Q: What does GW (G0W0 from r²SCAN) give for KRbLaYTeS3 in Pm?
A: The theoretical band gap Eg is 3.17 eV.

Task: estimate the HSE03 result for Al3As2Sb in Cmc2_1 (at the lattice parameters of Ga3As2Sb).
Answer: theoretical band gap Eg 1.72 eV

Q: What does hybrid DFT (HSE06) give for K2CoF2Br2 in C2/m (remark: doubtful: two programs disagree under PBEsol)?
A: The theoretical band gap Eg is 4.71 eV.

Task: estimate the DFT (r2SCAN) result for GdCuOSe in P4/nmm.
Answer: theoretical band gap Eg 1.67 eV